Simulation summary

Within r²SCAN+U, Li<sub>4</sub>Mn<sub>3</sub>Ti<sub>2</sub>O<sub>10</sub> (P-1) is found to have an overpotential for the oxygen evolution reaction (OER) of 0.53 V, a Gibbs free energy change for converting adsorbed OH to adsorbed O of 1.53 eV, a ΔG_OH* of 0.63 eV and an unsigned offset of the step free energy ΔG(OH → O) from 1.6 eV of 0.07 eV.
zircon-type gadolinium chromate(V) was studied in r²SCAN+U, where its overpotential for the oxygen evolution reaction (OER) equals 1.50 V, its Gibbs free energy change for converting adsorbed OH to adsorbed O equals 0.64 eV and its ΔG_OH* equals -0.42 eV.
Within r²SCAN+U, α-manganese molybdate (C2/m) is found to have an overpotential for the oxygen evolution reaction (OER) of 0.87 V, a Gibbs free energy change for converting adsorbed OH to adsorbed O of 2.10 eV, a ΔG_OH* of 1.38 eV and an unsigned offset of the step free energy ΔG(OH → O) from 1.6 eV of 0.50 eV.
Within r²SCAN+U, B-site ordered inverse spinel nickel ferrite (P4<sub>1</sub>22) is found to have an overpotential for the oxygen evolution reaction (OER) of 0.88 V, a Gibbs free energy change for converting adsorbed OH to adsorbed O of 2.11 eV and a ΔG_OH* of 1.50 eV.
Within r²SCAN+U, tetravanadium heptoxide (P-1) (face: (0 1 1)) is found to have an overpotential for the oxygen evolution reaction (OER) of 1.37 V, a Gibbs free energy change for converting adsorbed OH to adsorbed O of 0.29 eV and a ΔG_OH* of 0.07 eV.
Within r²SCAN+U with 3 eV on V, SrV4O9 (P4/n) (face: (1 1 1), u: V 3) is found to have an overpotential for the oxygen evolution reaction (OER) of 1.01 V, a Gibbs free energy change for converting adsorbed OH to adsorbed O of 1.06 eV and a ΔG_OH* of 0.04 eV.
Y<sub>2</sub>CrSbO<sub>7</sub> (Imma) (u: Cr 0) was studied in r²SCAN+U with 0 eV on Cr, where its overpotential for the oxygen evolution reaction (OER) equals 0.65 V, its Gibbs free energy change for converting adsorbed OH to adsorbed O equals 1.38 eV and its ΔG_OH* equals 0.99 eV.
Within r²SCAN+U with 3 eV on V, MgVO<sub>3</sub> (Cmcm) (u: V 3) is found to have an overpotential for the oxygen evolution reaction (OER) of 0.66 V, a Gibbs free energy change for converting adsorbed OH to adsorbed O of 1.24 eV and a ΔG_OH* of 0.68 eV.
Within r²SCAN+U, NiSn(BO<sub>3</sub>)<sub>2</sub> (P2/c) is found to have an overpotential for the oxygen evolution reaction (OER) of 0.94 V, a Gibbs free energy change for converting adsorbed OH to adsorbed O of 2.17 eV, a ΔG_OH* of 2.17 eV and an unsigned offset of the step free energy ΔG(OH → O) from 1.6 eV of 0.57 eV.